r2SCAN+U+rVV10 gives the (20-1) CuTaO<sub>3</sub> surface [C2/m] (remark: perhaps lowered by a distortion) a surface energy σ of 0.9 J/m².

r2SCAN meta-GGA gives Ti<sub>4</sub>Ta<sub>2</sub>PtAu<sub>3</sub>C<sub>4</sub> [R-3m] a modulus of rigidity (G) of 84 GPa and an elastic modulus of 221 GPa.

r2SCAN meta-GGA gives wadeite-type K<sub>2</sub>Si<sub>4</sub>O<sub>9</sub> a modulus of rigidity (G) of 65 GPa and an elastic modulus of 160 GPa. In experiments on K2Si4O9 (amorphous), the shear modulus is 19.35 GPa and the Young's modulus is 48 GPa.

r2SCAN meta-GGA predicts that Al<sub>2</sub>Se<sub>3</sub> [Cc] has a D<sub>calc</sub> of 3.81 g/cc, a signed distance to the hull of all other phases (positive above) of -44 meV per atom and an atomization energy per atom of 3.96 eV atom⁻¹. In the lab, it shows a density of 3.91 g/cm³ (monoclinic). In the lab, Al2Se3 (phase not stated) shows a cohesive energy of 3.93 eV per atom (heats of formation).

r2SCAN meta-GGA predicts that an isolated Cu impurity in MoTc<sub>2</sub>Si [P4<sub>2</sub>/n] has a dissolution energy of copper of 0.56 eV, an E<sub>sol</sub>(Cu) at the solubility limit of 0.56 eV, a Cu impurity relaxation volume Ω<sub>rel</sub> of -3.2 Å3 and an enthalpy of solution at saturation relative to that from the pure element of 0.00 eV.

r2SCAN+rVV10 gives Pb<sub>4</sub>Zr<sub>3</sub>TiO<sub>12</sub> [Pm] a modulus of rigidity (G) of 55 GPa and an elastic modulus of 144 GPa.

an optimally tuned hybrid with spin-orbit coupling predicts that ThTaN3 [Pnma] has a computed bandgap energy of 1.2 eV.

r2SCAN meta-GGA gives GdRuO4 [C2/c] a maximum local magnetic moment of 6.85 Bohr magnetons, a magnetic polarization J of 0.00 T and a magnetic energy difference ΔE = E<sub>other</sub> − E<sub>FM</sub> (lowest-energy other order) of -25 meV per magnetic atom.

r2SCAN meta-GGA gives KBa<sub>2</sub>CoN<sub>3</sub> [P2<sub>1</sub>/m] a mean atomic volume of 22 Å³/atom.

r2SCAN meta-GGA gives Li<sub>2</sub>SrSiO<sub>4</sub> [P3<sub>1</sub>21] a D<sub>calc</sub> of 3.56 g/cc, a signed distance to the hull of all other phases (positive above) of -20 meV per atom and an atomization energy per atom of 5.50 eV atom⁻¹.

r2SCAN+rVV10 predicts that the (213) PdAlTe<sub>2</sub> surface [I-42d] has a surface energy σ of 0.2 J/m².

HSE06 hybrid DFT gives PtTi<sub>9</sub>O<sub>20</sub> [Cmmm] a computed bandgap energy of 2.5 eV.

r2SCAN meta-GGA predicts that the (201) surface of WP3 [Pnma] has a surface energy σ of 1.1 J/m².

r2SCAN+rVV10, against HSE06's band edges gives the H interstitial in CuMgBeInTe<sub>4</sub> [I-4] a depth of the defect's deepest level from the nearer band edge of 0.67 eV, a donor energy level below the bottom of the conduction band of 0.87 eV, an acceptor charge transition level referenced to the VBM of 0.67 eV and a formation energy of H_i⁺ at the VBM of 1.14 eV.

r2SCAN meta-GGA gives Sm<sub>4</sub>Re<sub>3</sub>Al<sub>5</sub> [C222<sub>1</sub>] a modulus of rigidity (G) of 55 GPa and an elastic modulus of 141 GPa.

HSE06 hybrid DFT gives Rb<sub>2</sub>In<sub>4</sub>Se<sub>7</sub> [P31c] a computed E<sub>g</sub> (direct) of 1.74 eV.

r2SCAN+rVV10 predicts that the (10-1) Cu<sub>2</sub>CdSiS<sub>4</sub> surface [C2/m] has a surface energy σ of 0.2 J/m².

r2SCAN+rVV10 gives Cs<sub>2</sub>Au [P6<sub>3</sub>/mmc] a mean atomic volume of 64 Å³/atom.

r2SCAN+rVV10 predicts that Cu11Cd6Sn5RuSiTe18Se6 [P1] has a formation energy from the elements of -0.2 eV atom⁻¹.

r2SCAN+rVV10 gives Ca<sub>3</sub>TeSe<sub>2</sub> [Pmmn] a D<sub>calc</sub> of 4.04 g/cc, a signed distance to the hull of all other phases (positive above) of 21 meV per atom and an atomization energy per atom of 4.60 eV atom⁻¹.

r2SCAN meta-GGA gives Sc<sub>4</sub>SeS<sub>2</sub> [R-3m] a mean atomic volume of 20 Å³/atom.

r2SCAN+rVV10 predicts that KIn<sub>2</sub> [Imma] has a D<sub>calc</sub> of 4.78 g/cc, a signed distance to the hull of all other phases (positive above) of -5 meV per atom, an atomization energy per atom of 2.33 eV atom⁻¹ and a Fermi-level density of states of 0.62 per eV per atom.

HSE06 hybrid DFT gives Cu₂MgSiTe₄ [I4̄2m, #121] a HSE06 hole complexity factor of 1.5, a minimum effective mass of holes over all directions at the HSE06 level of 0.41 m_0, a largest principal hole effective mass (HSE06) of 0.47 m_0, a smallest HSE06 direct gap between the top two valence bands near the band edge of 0.02 eV, an assured hole Fermi surface complexity factor (HSE06) of 1.5 and an assured valence-band density of states effective mass at the HSE06 level of 0.59 m_0.

r2SCAN meta-GGA predicts that NaTh<sub>2</sub>Ga<sub>2</sub>Ge<sub>2</sub>N<sub>2</sub> [P-3m1] has a net magnetization of 0.0 μ_B/atom.

r2SCAN meta-GGA gives Lu<sub>3</sub>SnNb<sub>3</sub>WO<sub>16</sub> [P2] a computed bandgap energy of 1.4 eV.

r2SCAN meta-GGA gives the (0001) Sr<sub>2</sub>Ir<sub>5</sub>Ga<sub>2</sub> surface [R-3m] a work function φ of 2.5 eV.

HSE06 hybrid DFT predicts that V13WS26 [P-3] has a computed bandgap energy of 0.0 eV.

r2SCAN+rVV10 gives the (3-1-24) RbPb<sub>12</sub>MoS<sub>14</sub> surface [R-3] a surface energy σ of 0.4 J/m².

r2SCAN meta-GGA gives the (103) tetragonal Fe<sub>2</sub>B surface a surface energy σ of 2.9 J/m².

HSE06+D3 gives LuGaS2 [R-3m] a net magnetization of 0.0 μ_B/atom.

DFT (PBEsol) predicts that MoPd [P4/nmm] has a net magnetization of 0.0 μ_B/atom.

r2SCAN meta-GGA predicts that ScHf<sub>4</sub>O<sub>9</sub>(OH) [Pca2<sub>1</sub>] has a modulus of rigidity (G) of 88 GPa and an elastic modulus of 229 GPa.